{"compound": "bare C54-TiSi2(001)", "system": "reaction Mo(MeCp)(CO)2(NO) → Mo(MeCp)(CO)2* + NO* (Mo(MeCp)(CO)2(NO) = dicarbonyl(methylcyclopentadienyl)(nitrosyl)molybdenum), 1.57 nm² cell, gas at 10 Pa", "method": "transition-state theory on optB88-vdW//r2SCAN+rVV10", "remark": "r2SCAN+rVV10 missed its lab check on sticking probabilities; from a constrained structure, not a true saddle; the adsorbed molecule has a nearly broken bond; the slab has a lower form; with estimated vibrations", "log10 of the rate constant of the reaction from the adsorbed state in s⁻¹ (250 °C)": 10.8}
{"compound": "tetragonal TiAlN2", "space_group": "I4_1/amd, tetragonal", "system": "vacancy-mediated migration of Sn, ordered-alloy cell, substitutional defect at N as a complex with a N monovacancy", "method": "DFT (r2SCAN)", "remark": "this method missed its lab check", "activation energy of diffusion at a fixed vacancy concentration [eV]": 2.09}
{"compound": "reaction TiHCpCl2* + H* → TiCpCl2* + H2* on Al-terminated Al3Ti(110)", "method": "rev-vdW-DF2", "remark": "this method missed its lab check; no saddle, and the path may rise further", "energy of the proposed path's top above the separately adsorbed reactants [eV]": 0.79}
{"compound": "the reaction AlClI2* → AlClI* + I* on Al/Ir-terminated IrAl(110)", "method": "optB88-vdW//rev-vdW-DF2", "remark": "the same calculation in rev-vdW-DF2 missed its lab check", "activation barrier from the adsorbed reactant [eV]": 0.05, "energy of the transition state relative to the gas-phase reactant [eV]": -3.08}